Simulation summary

Compound & Space group & Theory & Volume-normalized absorption cross section of a small nanosphere in water (400–700 nm) [μm²/μm³] & Volume-normalized absorption cross section of a small nanosphere in water (700–1350 nm) [μm²/μm³] \\
\hline
Sc2Hf2N3 & C2/m, monoclinic & r2SCAN & 21 & 7.3 \\
Y10Ge3Bi3 & P-62m, hexagonal & r2SCAN & 14 & 5.7 \\
Pd3Ag4 & C2/m, monoclinic & r2SCAN & 22 & 5.6 \\
CaYRhPt & F-43m, cubic & r2SCAN & 32 & 4.4 \\
NbV5C3 & C2/m, monoclinic & r2SCAN & 13 & 4.9 \\
Sc3Ni2IrAl3 & P-62m & r2SCAN & 18 & 6.6 \\
molybdenum tetraphosphide & C2/c, monoclinic & r2SCAN & 6.7 & 1.4 \\
LaZn2 & P6/mmm, hexagonal & r2SCAN & 27 & 4.9 \\